the reaction RuCp2* + O* → Ru(cyclo[CCHCHCHCH])(Cp)* + OH* on Ru(0001) precovered with 5.0 O per nm² (supercell area of 1.59 nm²) was studied in RPBE//rev-vdW-DF2 (remark: only an estimate, as no saddle converged), where its activation barrier with respect to the separately adsorbed reactants equals 1.19 eV.

Within RPBE//rev-vdW-DF2, cyclo[C(CH<sub>2</sub>CH<sub>3</sub>)CHCH(O)CHCHCH]_ad + O_ad → cyclo[C(CHCH<sub>3</sub>)CHCH(O)CHCHCH]_ad + OH_ad on the (111) surface of Mo is found to have an activation barrier with respect to the separately adsorbed reactants of 0.58 eV.

cyclo[CH(O)CH<sub>2</sub>CH<sub>2</sub>CHCHCH<sub>2</sub>CH<sub>2</sub>CH]_ad + O_ad → cyclo[CCH<sub>2</sub>CH<sub>2</sub>CH(O)CHCH<sub>2</sub>CH<sub>2</sub>CH]_ad + OH_ad on the (111) surface of Rh was studied in optB88-vdW//rev-vdW-DF2 (remark: the same calculation in rev-vdW-DF2 missed its lab check), where its activation barrier with respect to the separately adsorbed reactants equals 1.16 eV.